* CaPt3PdB (P6/mmm), Au substituting for Pd, 1 in 6: r²SCAN a 5.456 Å, unit-cell parameter c 7.571 Å, average distance from the impurity site to the 6 nearest atoms 2.793 Å, ΔV_atom/V_atom 0.461 %
* Nb₄AlC₃ (P6₃/mmc, hexagonal), P substitutional on C (P_C) (site 1 of 2), 4.17% P substitution: r²SCAN a 3.160 Å, unit-cell parameter c 24.33 Å, average distance from the impurity site to the 6 nearest atoms 2.410 Å, ΔV_atom/V_atom 1.361 %
* CsICl6 (R-3m): r²SCAN a 10.06 Å, unit-cell parameter c 9.008 Å
* LiPdH (P4/mmm, tetragonal): r²SCAN a 2.777 Å, unit-cell parameter c 3.924 Å
* diniobium carbide (Nb₂C) (Pbcn, orthorhombic), Mo substitutional on Nb (Mo_Nb), 1/16 substitution: r²SCAN a 4.939 Å, lattice constant b 6.254 Å, unit-cell parameter c 5.408 Å, average distance from the impurity site to the 3 nearest atoms 2.151 Å, ΔV_atom/V_atom -0.849 %
* InAl₇N₈ (Pm, monoclinic), As substitutional on N (As_N) (site 5 of 8), 1/16 substitution: r²SCAN a 5.594 Å, lattice constant b 3.212 Å, unit-cell parameter c 10.35 Å, average distance from the impurity site to the 4 nearest atoms 2.221 Å, ΔV_atom/V_atom 5.671 %
* Cd₂ZnSSe₂ (P3m1, trigonal): r²SCAN a 4.157 Å, unit-cell parameter c 10.25 Å
* Ti₃Cu₄Al₂ (P-3m1, trigonal): r²SCAN a 4.262 Å, unit-cell parameter c 7.958 Å
* Ca2LaAlN (P4/mmm): r²SCAN a 4.938 Å, unit-cell parameter c 5.027 Å
* InCrS3, P substituting for S (next to 1 Cr and 2 In) in a sheet, 1 in 12: r²SCAN (remark: doubtful: the cells may differ in a second way, such as a distortion that only some of them made, so their differences needn't come from the stated change) a 3.647 Å, lattice constant b 6.370 Å, thickness t measured between outermost atomic centres 5.939 Å, ΔA_atom/A_atom 0.587 %
* rutile germanium dioxide, Ta substitutional on Ge (Ta_Ge), 1/8 substitution: r²SCAN a 4.450 Å, unit-cell parameter c 2.932 Å, average distance from the impurity site to the 6 nearest atoms 2.002 Å, ΔV_atom/V_atom 3.960 %
* Rh3Pt4Pd (C2/m): r²SCAN a 5.485 Å, lattice constant b 5.480 Å, unit-cell parameter c 8.259 Å
* LuGaB₂O₆ (R-3, rhombohedral): HSE a 4.728 Å, unit-cell parameter c 15.35 Å
* CaPdAuAg (I-4m2, tetragonal), Cu substitutional on Au (Cu_Au), 1/8 substitution: r²SCAN a 4.219 Å, unit-cell parameter c 8.350 Å, average distance from the impurity site to the 12 nearest atoms 2.931 Å, ΔV_atom/V_atom -0.694 %
* SrCaAl₄O₈ (Imm2, orthorhombic), N substitutional on O (N_O) (site 1 of 3), 1/24 substitution: r²SCAN a 7.986 Å, lattice constant b 8.970 Å, unit-cell parameter c 4.989 Å, average distance from the impurity site to the 2 nearest atoms 1.857 Å, ΔV_atom/V_atom 0.496 %
* ZrCo₄Au (F-43m, cubic), Al substitutional on Co (Al_Co), 1/16 substitution: r²SCAN a 6.880 Å, average distance from the impurity site to the 6 nearest atoms 2.461 Å, ΔV_atom/V_atom 0.897 %